formula; system; functional; remark; electron affinity (EA) based on the bulk conduction band edge, averaged over the top and bottom surfaces [eV]
a free-standing (101) film of 5 cation layers cut from non-polar orthorhombic (Pbcn) HfO2; indexed on a 4.9 × 5.7 × 5.2 Å cell, bare; HSE06 on r2SCAN+rVV10 geometries; "not checked against measurements; the k-mesh can miss a band edge"; 0.94